1. Sn diffusion along the coincidence interface of Cu(111) with Ru(0001), matched at 13:12 surface cells, rotated by 16.1°, Ru strained by -2.7% and -2.7%: RPBE (remark: the same calculation in r2SCAN missed its lab check; an idealized interface) Sn–V pair migration energy along [-101] (Cu sites) 0.83 eV, Sn–V pair migration energy along [1-21] (Cu sites) 0.83 eV